Calculated properties

crystal	system	functional	remark	result
an isolated pair of neutral H and Ba atoms	lowest electronic state found, spin-unrestricted	scalar-relativistic r²SCAN	spin-contaminated, so the true ground state's may differ	2M_S at R = 0.1 Å 1; 2M_S at R = 0.125 Å 1; 2M_S at R = 0.15 Å 1; 2M_S at R = 0.4 Å 1; 2M_S at R = 0.45 Å 1
isolated neutral Tc–Pd atom pair	spin treatment: unrestricted, state: lowest found	scalar-relativistic r²SCAN	spin-contaminated, so the true ground state's may differ	2M_S at R = 0.6 Å 3
isolated neutral H–Xe atom pair	spin treatment: unrestricted, state: lowest found	scalar-relativistic r²SCAN	-	2M_S at R = 1.2 Å 1; 2M_S at R = 1.3 Å 1; 2M_S at R = 1.4 Å 1; 2M_S at R = 1.5 Å 1; 2M_S at R = 1.6 Å 1; 2M_S at R = 1.8 Å 1
an isolated pair of neutral Al and Zn atoms	lowest electronic state found, spin-unrestricted	scalar-relativistic r²SCAN	-	2M_S at R = 2 Å 1; 2M_S at R = 2.2 Å 1; 2M_S at R = 2.4 Å 1
isolated neutral He–Au atom pair	spin treatment: unrestricted, state: lowest found	scalar-relativistic r²SCAN	-	2M_S at R = 0.35 Å 1; 2M_S at R = 0.4 Å 1; 2M_S at R = 0.45 Å 1; 2M_S at R = 0.5 Å 1; 2M_S at R = 0.6 Å 1; 2M_S at R = 0.7 Å 1
isolated neutral Ne–Ni atom pair	spin treatment: unrestricted, state: lowest found	scalar-relativistic r²SCAN	-	2M_S at R = 0.45 Å 0.00; 2M_S at R = 0.5 Å 0.00; 2M_S at R = 0.6 Å 0.00; 2M_S at R = 0.7 Å 0.00; 2M_S at R = 0.8 Å 0.00; 2M_S at R = 0.9 Å 0.00
isolated neutral Sb–Tl atom pair	spin treatment: unrestricted, state: lowest found	scalar-relativistic MP2	unlike r2SCAN's	2M_S at R = 2.2 Å 0.00
isolated neutral Rh–Cs atom pair	spin treatment: unrestricted, state: lowest found	scalar-relativistic CCSD(T)	unlike r2SCAN's	2M_S at R = 0.7 Å 2
isolated neutral Sr–Os atom pair	spin treatment: unrestricted, state: lowest found	scalar-relativistic r²SCAN	-	2M_S at R = 0.35 Å 2; 2M_S at R = 0.4 Å 2; 2M_S at R = 0.45 Å 0.00; 2M_S at R = 0.5 Å 0.00; 2M_S at R = 0.6 Å 0.00; 2M_S at R = 0.7 Å 0.00
isolated neutral K–Ag atom pair	spin treatment: unrestricted, state: lowest found	scalar-relativistic Hartree-Fock	unlike r2SCAN's	2M_S at R = 0.4 Å 2; 2M_S at R = 0.45 Å 2
isolated neutral Mg–Ni atom pair	spin treatment: unrestricted, state: lowest found	scalar-relativistic r²SCAN	-	2M_S at R = 0.15 Å 2; 2M_S at R = 0.2 Å 2; 2M_S at R = 0.25 Å 2; 2M_S at R = 0.3 Å 0.00; 2M_S at R = 0.35 Å 0.00; 2M_S at R = 0.4 Å 0.00
isolated neutral P–Tl atom pair	spin treatment: unrestricted, state: lowest found	scalar-relativistic r²SCAN	spin-contaminated, so the true ground state's may differ	2M_S at R = 0.6 Å 0.00; 2M_S at R = 0.7 Å 0.00
isolated system of two neutral oxygen atoms	spin treatment: unrestricted, state: lowest found	scalar-relativistic CCSD(T)	less sure, as one determinant describes the pair poorly; unlike r2SCAN's	2M_S at R = 0.3 Å 0.00; 2M_S at R = 0.35 Å 0.00; 2M_S at R = 0.4 Å 0.00; 2M_S at R = 0.45 Å 0.00; 2M_S at R = 0.5 Å 0.00
isolated neutral F–Mo atom pair	spin treatment: unrestricted, state: lowest found	scalar-relativistic LDA	unlike r2SCAN's	2M_S at R = 1.4 Å 3
isolated neutral Cu–Rh atom pair	spin treatment: unrestricted, state: lowest found	scalar-relativistic MP2	less sure, as one determinant describes the pair poorly; unlike r2SCAN's	2M_S at R = 0.5 Å 2
isolated neutral Sc–Br atom pair	spin treatment: unrestricted, state: lowest found	scalar-relativistic MP2	unlike r2SCAN's	2M_S at R = 1.3 Å 0.00; 2M_S at R = 2 Å 0.00; 2M_S at R = 2.2 Å 0.00